Simulation summary

At the r²SCAN+rVV10 level, a top Al atom (originally bonded to 3 F and 3 O) carrying 2 HCOO (the surface has 2 F fewer) on fluorinated α-phase Al<sub>2</sub>O<sub>3</sub>(0001) with 10.2 F per square nanometre (reconstructed surface, 1.37 nm² cell) (remark: the starting site has a lower form; the surface has many rebuilt forms, and lower ones may exist) shows a Bader charge of the Al atom of 2.61 e, a combined Bader charge of the ligands of -1.70 e, an Al atom outward displacement of -0.02 angstrom, a shortest Al–surface bond length of 1.77 angstrom and a no. of Al-surface bonds left of 4.

According to r²SCAN+rVV10, a top Al atom (originally bonded to 5 F) carrying 3 CH3 (the surface has 3 F fewer) on (11-20)-oriented α-AlF<sub>3</sub> (periodic surface cell, 1.39 nm² in area) (remark: a state may be metastable; includes a rearrangement of the surface) has a Bader charge of the Al atom of 2.41 e, a combined Bader charge of the ligands of -2.26 e, an Al atom outward displacement of 1.61 angstrom, a shortest Al–surface bond length of 1.87 angstrom and a no. of Al-surface bonds left of 1.